Computed values

* gas-phase reaction Nb(OMe)5 → NbH(OMe)4 + HCHO: transition-state theory on r2SCAN-D4//PBE0-D3(BJ) (remark: not checked against measurements; the saddle lies below the separated products) log10(k∞/s⁻¹) at 200 °C -8.8, log10(k∞/s⁻¹) at 300 °C -4.9, log10(k∞/s⁻¹) at 400 °C -2.2
* the gas-phase reaction Sc(NiPr2)3 → ScH(NiPr2)2 + iPrN=CMe2: transition-state theory on r2SCAN-D4//PBE0-D3(BJ) (remark: not checked against measurements; the saddle lies below the separated products) log10(k∞/s⁻¹) at 200 °C 2.6, log10(k∞/s⁻¹) at 300 °C 5.6, log10(k∞/s⁻¹) at 400 °C 6.8
* gas-phase reaction MgEt2 → MgHEt + C2H4: transition-state theory on ωB97M-V//PBE0-D3(BJ) (remark: not checked against measurements) log10(k∞/s⁻¹) at 200 °C -2.7, log10(k∞/s⁻¹) at 300 °C 0.0, log10(k∞/s⁻¹) at 400 °C 2.0
* gas-phase reaction Al(OtBu)3 → Al(OH)(OtBu)2 + Me2C=CH2: transition-state theory on ωB97M-V//PBE0-D3(BJ) (remark: not checked against measurements) log10(k∞/s⁻¹) at 200 °C -13.6, log10(k∞/s⁻¹) at 300 °C -8.7, log10(k∞/s⁻¹) at 400 °C -5.3
* the gas-phase reaction ZrCl3(NiPr2) → ZrHCl3 + iPrN=CMe2: transition-state theory on ωB97M(2)//PBE0-D3(BJ) (remark: not checked against measurements; the saddle lies below the separated products) log10(k∞/s⁻¹) at 200 °C -5.9, log10(k∞/s⁻¹) at 300 °C -2.5, log10(k∞/s⁻¹) at 400 °C -0.1
* gas-phase reaction AlMe2(NMe2) → AlHMe2 + MeN=CH2: transition-state theory on ωB97M(2)//PBE0-D3(BJ) (remark: not checked against measurements; the saddle lies below the separated products) log10(k∞/s⁻¹) at 200 °C -5.5, log10(k∞/s⁻¹) at 300 °C -2.2, log10(k∞/s⁻¹) at 400 °C 0.2
* gas-phase reaction Sr(NEtMe)2 → SrH(NEtMe) + MeN=CHMe: transition-state theory on CCSD(T)//PBE0-D3(BJ) (remark: not checked against measurements; the saddle lies below the separated products) log10(k∞/s⁻¹) at 200 °C 2.5, log10(k∞/s⁻¹) at 300 °C 5.6, log10(k∞/s⁻¹) at 400 °C 7.1
* gas-phase reaction Zn(OiPr)2 → Zn(OH)(OiPr) + propene: transition-state theory on CCSD(T)//PBE0-D3(BJ) (remark: not checked against measurements) log10(k∞/s⁻¹) at 200 °C -14.6, log10(k∞/s⁻¹) at 300 °C -9.5, log10(k∞/s⁻¹) at 400 °C -6.0